Crystal; Symmetry; System; Method; Remark; Result
CdHg3Zn3Te7; R3m; neutral Hg-on-Zn antisite (site 2 of 3), 42-atom cell, from the pure elements; PBEsol; doubtful: it includes the strain energy of another functional's geometry; ΔEf 0.4 eV
cubic Co8N (cobalt nitride); Fm-3m, no. 225; (1 1 1) face, 12.3 Å film; PBEsol; -; magnetic moment per atom 1.3 μ_B/atom
monoclinic FeCoPt2 intermetallic; Cm, no. 8; neutral cobalt vacancy defect (Vac_Co), 36-atom cell; PBEsol; -; "average outward displacement of the defect's nearest neighbors -0.012 Å; largest host-atom relaxation distance 0.057 Å"
VWIr2; Imma; -; HSE06; doubtful: the cell and its end members may not have kept one structure; formation energy referenced to the Cmmm phases of VIr and WIr 24.16 meV atom⁻¹